With r²SCANh, we obtain for Ta2ZrCaO6 (Pmmm) an enthalpy of formation of -3.2 eV atom⁻¹.
With r²SCAN+rVV10, we obtain for V2TiS7 (P2_1/m) an enthalpy of formation of -1.1 eV atom⁻¹.
With DFT (r2SCAN), we obtain for BeMg2O3 (Cmc2_1) an enthalpy of formation of -2.8 eV atom⁻¹.
With DFT (r2SCAN), we obtain for CaCo2AlSi2 (Cmmm) an enthalpy of formation of -0.4 eV atom⁻¹.
Calculations on CoMnGe2 (Pmn2_1) with DFT (r2SCAN) yield an enthalpy of formation of -0.1 eV atom⁻¹.
Calculations on Ag5Nb3 (P-1) with DFT (r2SCAN) yield an enthalpy of formation of 0.0 eV atom⁻¹.
With DFT (r2SCAN), we obtain for VHf2N4 (R3m) an enthalpy of formation of -1.6 eV atom⁻¹.
Calculations on Mo2TiN4 (Pnnm) with DFT (r2SCAN) yield an enthalpy of formation of -1.0 eV atom⁻¹.
With DFT (r2SCAN), we obtain for Ga2Mg3O4 (R-3m) an enthalpy of formation of -2.2 eV atom⁻¹.
With r²SCAN+U+rVV10, we obtain for SnCoO4 (R-3m) an enthalpy of formation of -1.2 eV atom⁻¹.
Calculations on Zn2FeEr (Cmm2) with DFT (r2SCAN) yield an enthalpy of formation of -0.3 eV atom⁻¹.
Calculations on In4B (C2/m) with DFT (r2SCAN) yield an enthalpy of formation of 0.1 eV atom⁻¹.
Calculations on WSnO3 (P2_1/c) with r²SCAN+rVV10 yield an enthalpy of formation of -1.8 eV atom⁻¹.
Calculations on NbTa2O8 (C2/m) with r²SCANh yield an enthalpy of formation of -2.9 eV atom⁻¹.
With r²SCAN+rVV10, we obtain for Sn4As2Se (Cmcm) an enthalpy of formation of -0.1 eV atom⁻¹.
With r²SCAN+U+rVV10, we obtain for SnTiO2 (P2_1/m) an enthalpy of formation of -2.4 eV atom⁻¹.